the reaction MoO2F2* + B* → MoO2F* + BF* on Mo(110)
functional: harmonic transition-state theory on r2SCAN+rVV10//rev-vdW-DF2
remark: the same calculation in rev-vdW-DF2 missed its lab check on barriers; the barrier may be too low, as DFT didn't follow the whole path
log10 kb (s⁻¹ per site, unit coverages) at 300 °C: 2.3

CH2CH adsorbate on an ε-TaN(10-11) slab with N termination
functional: RPBE//rev-vdW-DF2
remark: the same calculation in rev-vdW-DF2 missed its lab check
formation energy ΔEf with respect to gaseous CH4 and H2: 1.76 eV

gaseous TaOF3, name: trifluorooxotantalum
functional: ωB97M-V//ωB97X-D3(BJ)
O 2p contribution to the orbital from which the electron is removed in vertical ionisation: 75 %
Ta 5d contribution to the orbital from which the electron is removed in vertical ionisation: 13 %
F 2p contribution to the orbital from which the electron is removed in vertical ionisation: 10 %
r.m.s. radius of the orbital that loses an electron on vertical ionisation: 1.2 Å

cubic NiAl (Pm-3m), in biaxial tension in (111), equal strains in the plane, free along its normal
functional: r2SCAN meta-GGA
remark: past the first instability in r2SCAN
separation of the nickel–aluminum neighbours most extended by the load when biaxially strained by 22%: 2.955 Å
separation of the nickel–aluminum neighbours most extended by the load when biaxially strained by 24%: 3.000 Å

InGaZnO4 (amorphous, quench rate = 270 K/ps), Ga atom (neighbours O at 1.88, 1.88, 1.97 and 2.02 Å; H at 1.79 Å; nearest metal Zn at 2.94 Å; 1.53 Å from the defect) at an O vacancy holding one H (charge +1; as H on metal; the missing O was bonded to 2 In and 1 Ga; nearest metals Ga at 1.5 Å, In at 2.2 Å, In at 2.7 Å, Ga at 3.5 Å and Ga at 3.6 Å)
functional: LAK ΔSCF on r2SCAN geometries
remark: not checked against measurements; a learned potential made the glass; without the cell's charged background, about 0.2 eV higher per unit of positive charge
ΔEB(Ga 2p) with respect to the pristine-film Ga average: 0.31 eV

a-SiO2 with an OH site density of 4.1 sites/nm², reaction BuCCH → C6H10(HO)* (in which the surface's Si-O bond parts, with what it took from the surface in brackets; BuCCH = 1-hexyne), 1.45 nm² cell, gas at 10 Pa
functional: transition-state theory on r2SCAN+rVV10
remark: this method missed its lab check on sticking probabilities; one patch of a glass that a learned potential made; the slab has a lower form; with estimated vibrations
log10(A / s⁻¹) for the reaction from the adsorbed state at 250 °C: 11.5
log10 of the rate constant from the adsorbed state in s⁻¹ at 250 °C: -10.3

neutral Al atom interacting with a neutral Pd atom in vacuum, lowest electronic state found, relative to the separate atoms
functional: scalar-relativistic CCSD(T)
remark: not checked against measurements
interaction energy at a separation of 1.1 Å: 59.35 eV
interaction energy at a separation of 1.2 Å: 35.93 eV
interaction energy at a separation of 1.3 Å: 21.41 eV
interaction energy at a separation of 1.4 Å: 12.30 eV
interaction energy at a separation of 1.5 Å: 6.515 eV
interaction energy at a separation of 1.6 Å: 2.808 eV

amorphous In-Ga-Zn-O (In:Ga:Zn = 2:1:1), Ga atom (bonded to 4 O at 1.83 to 1.87 Å), defect-free, quenched sample 2
functional: r2SCAN with semicore states
remark: such values missed their lab check; a learned potential made the glass
NQCC C_Q for Ga-71: -12.4 MHz

orthorhombic Ru2Si (Pnma), stoichiometric crystal
functional: RPBE + transition-state theory with r2SCAN vibrations
remark: the same calculation in r2SCAN missed its lab check on diffusion in compounds; a lower path may exist
activation energy for net-transport (non-tracer) diffusion of Ru along the c axis at 300 °C: 3.02 eV
log10 of the mass-transport (non-tracer) diffusion coefficient of Ru along the c axis in cm²/s at 100 °C: -41.9
log10 of the mass-transport (non-tracer) diffusion coefficient of Ru along the c axis in cm²/s at 300 °C: -27.6
log10 of the mass-transport (non-tracer) diffusion coefficient of Ru along the c axis in cm²/s at 400 °C: -23.7

Si(001)-(2×1):H surface (termination intact outside the sites involved), band of the symmetric Si-H stretch of SiH2 bonded to Cl and Si (one mode per cell) at the reacting site after the step SiH2Cl2(g) → SiH2Cl* + Cl* (at the two atoms of one dimer (bare Si and bare Si)), 2.4 nm² cell
functional: GGA-PBEsol
remark: the product may have lower forms
average bond length for the stretching mode: 1.499 Å

alpha-Al2O3, point defect Ru_Al, charge -1, no free-carrier scattering, 1e20 defects/cm³, averaged over directions
functional: HSE06 (partly with r2SCAN force constants) + T-matrix and Boltzmann transport
remark: the same calculation in r2SCAN missed its lab check on dopants that give free carriers; the defect's scattering is probably a little low
lattice thermal conductivity κL at 300 K including only the force-constant perturbation of the defect: 33.0 W/m-K

Mo replacing Co at the Σ11 (113)[1-10] STGB in fluorite-structure CoSi2, one solute atom per 0.94 nm²
functional: GGA-PBEsol
remark: not checked against measurements; the fracture surfaces are metastable
free-surface minus interface segregation energy per solute atom (Rice-Wang, negative = embrittling), with the most stable site on either fracture surface: -0.38 eV

gas-phase protolysis Ru(EtCp)2 + HCOOH → Ru(EtCp)(HCOO) + EtCpH, EtCpH: 1-ethylcyclopentadiene
functional: ωB97X-D3(BJ)
Ru–C interatomic distance for the bond that reacts in the first reactant: 2.16 Å
Ru-C Mayer BO (reacting bond, reactant 1): 2.42
first reactant's Hirshfeld charge on ruthenium: 0.30 e
d(H–O) of the reacting bond in the second reactant: 0.97 Å
H–O Mayer bond order in the second reactant (reacting bond): 0.95

amorphous In-Ga-Zn-O (In:Ga:Zn = 4:2:3), In atom (neighbours O at 2.05, 2.13, 2.14 and 2.34 Å; H at 1.77 Å; nearest metal Ga at 3.16 Å; 1.77 Å from the defect) at an O vacancy holding two H (charge 0; as two H on metals; the missing O was bonded to 3 In; nearest metals In at 2.0 Å, In at 2.2 Å, In at 2.3 Å, Ga at 3.0 Å and Zn at 3.1 Å)
functional: HSE06 on r2SCAN geometries
remark: such values missed their lab check, which had only other elements; a learned potential made the glass
C_Q(¹¹⁵In): -149 MHz
quadrupolar asymmetry parameter ηQ: 0.46

amorphous In-Ga-Zn-O (In:Ga:Zn = 5:1:3), hydroxyl's O at interstitial H (charge +1)
functional: r2SCAN meta-GGA
remark: such values missed their lab check; a learned potential made the glass; some sites aren't minima in HSE06; some sites include a lasting rearrangement of the glass
mean magnitude of the ¹⁷O quadrupolar coupling constant C_Q over 16 sites: 5.09 MHz
smallest magnitude of C_Q = e²qQ/h for ¹⁷O among 16 sites: 3.75 MHz
maximum magnitude of the ¹⁷O quadrupolar coupling constant C_Q over 16 sites: 7.13 MHz
site-to-site variation in the absolute ¹⁷O quadrupole coupling constant C_Q (1σ, 16 sites): 1.12 MHz
average magnitude of C_Q = e²qQ/h for ¹⁷O over the 6 sites with a bonding environment of 2 In and 1 Zn: 5.29 MHz
size of the quadrupole coupling C_Q of ¹⁷O (mean over the 5 sites where it's bonded to 3 In): 4.84 MHz

cubic Y2O3, (H_i–F_O) defect complex, charge 0, atom: Y with 1 H at 2.18 Å, 5 O at 2.22 to 2.36 Å and 1 F at 2.55 Å, 2.2 Å from the defect
functional: PBEsol ΔSCF on r2SCAN geometries
remark: such values missed their lab check, which had only other elements
ΔEB(Y 3d) relative to the same site in the perfect lattice: 0.00 eV
Y 3d BE shift referenced to the mean over Y sites in the pristine host: -0.03 eV

gaseous RuOBr2, name: dibromooxoruthenium
functional: ωB97M-V//ωB97X-D3(BJ)
Ru 4d character of the excess-electron orbital in the relaxed anion: 65 %
O 2p character of the excess-electron orbital in the relaxed anion: 26 %
Br 4p character of the excess-electron orbital in the relaxed anion: 6 %
root-mean-square (RMS) radius of the orbital occupied by the extra electron in the geometry-optimized anion: 1.4 Å

clean TiN(100), reaction [C4H9S]* + Ru(EtCp)2 → EtCp* + [C4H9S]Ru(EtCp) (Ru(EtCp)2 = bis(ethylcyclopentadienyl)ruthenium) at a full inhibitor layer of butanethiol (bound by BuSH → C4H9S* + ½ H2; 5.6 per nm²), 1.78 nm² cell, gas at 10 Pa
functional: transition-state theory on optB88-vdW//r2SCAN+rVV10
remark: not checked against measurements; from a constrained structure, not a true saddle; its electronic state is in doubt; the reference layer relaxed to a lower form; with estimated vibrations
log10 of the rate constant from the adsorbed state in s⁻¹ at 250 °C: -60.4

CH3CH2OH* dissociation to CH2CH2OH* and H* on the PhEt-covered Ru(0001) surface (1.3 PhEt/nm²), 1.59 nm² cell, PhEt: ethylbenzene
functional: harmonic transition-state theory on RPBE//rev-vdW-DF2
remark: any barrier to entering the layer is left out
log10(sr) at 300 °C, with sr the reactive sticking coefficient without blocking by the layer: -16.9

the reaction CHCO* → CHC* + O* on Ni(111)
functional: optB88-vdW//rev-vdW-DF2
remark: not checked against measurements
reaction energy E_rxn, non-interacting separate adsorbates: -0.12 eV

o-HfO2 (Pca21), F diffusing interstitially, path: the lowest for long-range travel along one line, charge -1
functional: GGA-PBEsol
remark: not checked against measurements
migration barrier: 0.76 eV
activation volume for migration (positive when the barrier increases with pressure): 0.4 Å³
dE_m/dε for in-plane biaxial strain, (001) plane (ε > 0 in tension): 45 meV/%
strain sensitivity of the diffusion (migration) barrier, ∂Em/∂ε, uniaxial stress along [100], tension positive: 13 meV/%

reaction HfCl* + H* → Hf* + HCl* on Si-terminated HfSi(210) (axes b < c < a)
functional: RPBE//rev-vdW-DF2
remark: freeing the products takes more than this barrier; no saddle, and the path may rise further; a reactant or product has no intact minimum
peak energy of the proposed reaction pathway with respect to the separately adsorbed reactants: 2.45 eV

the aqueous cleavage of the Ge-Si bond of GeHF2-SiH3 (a cluster model of SiGe) by OH⁻, 3 further explicit waters, etchant at 1 mol/L, associative path
functional: DLPNO-CCSD(T)/CBS//B3LYP-D4 plus ωB97M-V/SMD solvation
remark: this method missed its lab check
free energy of the pre-reaction complex with respect to the isolated reactants at 25 °C: 35.1 kJ mol⁻¹
free energy of intermediate 1 (adduct) at 25 °C with respect to the separated reactants: -42.1 kJ mol⁻¹
second-intermediate free energy referenced to the free reactants (bond broken, entering group bonded to the centre, 25 °C): 82.2 kJ mol⁻¹
free energy of the product complex with respect to the isolated reactants at 25 °C: -72.5 kJ mol⁻¹

β-Si3N4, point defect Nb_Si, net spin 2 μB at charge -1 and 1 μB at charge -2
functional: HISS
remark: such barriers missed their lab check, and real ones can be far lower
classical electron capture barrier at charge -1 from the configuration coordinate diagram: 0.01 eV
Marcus barrier height for electron trapping at the defect with charge -1: 0.03 eV